Computed values

AlOs2Si in Fm-3m, cubic by r2SCAN meta-GGA → shear modulus μ 131 GPa, modulus of elasticity 341 GPa
Nb2InS4 in R-3m, rhombohedral by r²SCAN+rVV10 → ΔHf -1.1 eV/atom
ordered Ga0.5Al0.5P in R3m, rhombohedral, (10-11) face by r2SCAN meta-GGA (remark: may be polar) → γ_surf 1.2 J m⁻²
Al2Cu2Si5Se10 in C2, monoclinic by r²SCAN+rVV10 → D_calc 3.98 g/cm3, ΔE vs. competing phases 25 meV/atom, cohesive energy (E_coh) 4.04 eV/atom
Nb4CsO10 in C2/m, monoclinic by r2SCAN meta-GGA (remark: the magnetic order is undecided) → magnetic moment 0.1 μB/atom
WB2O6 in P2/c, monoclinic by r2SCAN meta-GGA → ΔHf -2.4 eV/atom
SnPtPr in P-62m, hexagonal, (10-11) face by r2SCAN meta-GGA → γ_surf 1.1 J m⁻²
Nb2BiS4 in R-3m, rhombohedral by r²SCAN+rVV10 → shear modulus μ 26 GPa, modulus of elasticity 70 GPa
VMnMg6O8 in Fm-3m, cubic by r²SCAN+U → bulk modulus B0 168 GPa
Ta2SrSb2O9 in R32, rhombohedral, (0001) face by r2SCAN meta-GGA → γ_surf 0.0 J m⁻²
Cu4Ag13Te3I15 in Pmm2, orthorhombic, (201) face by r²SCAN+rVV10 (remark: perhaps lowered by a distortion) → γ_surf 0.2 J m⁻²
BiPb2NaSe4 in C2/m, monoclinic by r²SCAN+rVV10 → magnetic moment 0.0 μB/atom
Pb5Sn5Se9S in Pmc21 by vdW-DF3-opt2 → energy barrier for interlayer sliding 3.75 meV Å⁻²
V3LiO4 in Cmmm, orthorhombic, (201) face, slab: large by r2SCAN meta-GGA → H adsorption energy (r2SCAN) -0.18 eV
Cd4ZnBe3S8 in P-4, (102) surface by r²SCAN+rVV10 → γ_surf 0.7 J m⁻²
Al3SbBr6 in P21, monoclinic by r²SCAN+rVV10 → D_calc 3.49 g/cm3, ΔE vs. competing phases 60 meV/atom, cohesive energy (E_coh) 3.28 eV/atom